- FeIr8 (I4/mmm): phonons alone in PBEsol, with the spins held in order, at 300 K phonon-limited electron mean free path at 300 K 5.7 nm, ρ_ph(300 K) 13.66 uOhm cm
- tetragonal AlAuLi2Sb2 (I-42d): HSE06 theoretical minimum vertical gap between the valence and conduction bands 1.00 eV, D_calc 6.12 g/cm3, E_hull (compound itself excluded from the hull) 60 meV atom⁻¹
- triclinic ordered Ga0.75Al1.25O3 (P1), temperature: 300: Boltzmann equation in PET-MAD, on a structure that the potential relaxed and DFT didn't average κ_L at 300 K (MLIP, BTE) 18.02 W m-1 K-1, MLIP-BTE lattice thermal conductivity κ_L in the best-conducting direction at 300 K 21.15 W m-1 K-1, lattice thermal conductivity along the least conductive direction at 300 K (BTE, machine-learned potential) 14.80 W m-1 K-1, max/min LTC anisotropy at 300 K (MLIP-BTE) 1.43, average isotopically pure lattice thermal conductivity at 300 K (BTE, machine-learning potential) 18.20 W m-1 K-1, mean relative phonon linewidth at 300 K (BTE, machine-learning potential) 0.94 %
- hexagonal Al2BaO4 (P63), element: O: HSE06, with a core hole maximum O 1s XPS binding-energy difference ΔBE between sites (HSE06) 0.22 eV
- rhombohedral Bi2Pd2SrTi (R3m): r²SCAN E_form -0.62 eV/atom
- monoclinic Al2O9Sm4 (P21/c): HSE06 (remark: 4f levels left out) theoretical E_gap 5.71 eV
- BaHfS3 (Pnma): r2SCAN+rVV10 bulk modulus K 82 GPa
- Li4Au2InSn (R3m): r²SCAN variation of reflectance R with polarisation at 633 nm 2 points
- monoclinic AgAuSb2Te2 (Cc), temperature: 300: Boltzmann equation in r2SCAN+rVV10 Tr(κ_L)/3 at 300 K from DFT (r2SCAN) and the Boltzmann transport equation 1.44 W m-1 K-1, lowest principal lattice thermal conductivity at 300 K from the phonon Boltzmann equation with r2SCAN force constants 0.85 W m-1 K-1, κ_L anisotropy (max/min) at 300 K from the r²SCAN phonon BTE 2.07, mean ratio of phonon line width to phonon frequency at 300 K (DFT-BTE, r2SCAN) 1.71 %, Wigner coherence term as a fraction of the total lattice thermal conductivity at 300 K (r2SCAN, Boltzmann transport) 4.70 %
- orthorhombic LiN9Sc5Zr3 (Imm2): r²SCAN elastic shear modulus 161 GPa, Young's modulus of elasticity 387 GPa
- cubic Ag3P6Si3Sn2 (I-43m): HSEsol theoretical minimum vertical gap between the valence and conduction bands 0.43 eV, theoretical band-gap energy (incl. SOC) 0.38 eV, D_calc 5.05 g/cm3, E_hull (compound itself excluded from the hull) -37 meV atom⁻¹
- cubic BiMg2O4 (Fd-3m): r²SCAN D_calc 6.19 g/cm3, E_hull (compound itself excluded from the hull) 59 meV atom⁻¹, cohesive energy E_c 4.55 eV/atom, total density of states (TDOS) at E_F 0.05 per eV per atom
- trigonal Cr2Mg6S9 (P-31m): r²SCAN (remark: the magnetic order is undecided) maximum local magnetic moment 2.79 μ_B, saturation magnetisation μ_0M_s 0.23 T, E(lowest non-FM order) − E(FM) 0.0 meV per magnetic atom
- monoclinic CNZr2 (C2/m): r²SCAN bandwidth of hyperbolic dispersion 0.00 eV, C* value in CIELAB colour space 17, L* value 54, a* value 17, b* 1, lowest of the three principal plasma energies 6.10 eV
- rhombohedral Mg2O8Pt3 (R-3m): r²SCAN bulk modulus K 145 GPa
- orthorhombic Bi2NiO6 (Pbcn): r²SCAN elastic shear modulus 65 GPa, Young's modulus of elasticity 170 GPa